DFT results

| Crystal | Symmetry | System | Functional | Mean outward displacement of first-shell atoms from the defect site [Å] | Maximum host-atom displacement [Å] |
|---|---|---|---|---|---|
| P1 Pt8 Y2 | #8 | Vac_Pt⁰ defect (site 5 of 5), cell size N_atoms = 33 | r²SCAN | -0.082 | 0.142 |
| Ga3 In1 N4 | #25 | Vac_N⁰ defect (next to 2 Ga and 2 In), cell size N_atoms = 32 | r²SCAN | -0.063 | 0.240 |
| C2 Ge3 Si7 | #156 | Vac_Ge⁰ defect (next to 4 Si), cell size N_atoms = 48 | r²SCAN | -0.497 | 0.542 |
| Rh4CuAl3 | Pmmm | neutral Cu-on-Al antisite (14-fold site), 32-atom cell | r²SCAN | 0.000 | 0.031 |